When an In atom (with a share of the trapped electrons; neighbours O at 2.11, 2.16 and 2.34 Å; nearest metal Ga at 2.62 Å; 1.58 Å from the defect) at an O vacancy (charge 0; the missing O was bonded to 1 In, 1 Ga and 1 Zn; nearest metals In at 1.6 Å, Ga at 1.6 Å, Zn at 2.7 Å, Zn at 3.1 Å and Ga at 3.4 Å) in amorphous InGaZnO4 (a-InGaZnO4) is calculated with LAK on r²SCAN geometries (remark: such values missed their lab check, which had only other elements; a learned potential made the glass; the sign means little, as η is near 1), the ¹¹⁵In quadrupolar coupling constant C_Q is 406 MHz and the EFG tensor asymmetry is 0.98.

When an ordered monolayer of the aminosilane C16H34F3NSi (O-H* + R-SiMe2(NMe2) → O-SiMe2R* + HNMe2, R = 12,12,12-trifluorododecyl) on α-quartz SiO2(0001) with 9.7 geminal silanols per nm² (2.44 molecules per nm², 2 per cell) is calculated with r²SCAN+rVV10 on rev-vdW-DF2 geometries (remark: this kind of calculation missed its lab check; such changes were mostly too negative), the vacuum level shift ΔE_vac on coating, excluding band bending is 0.03 eV.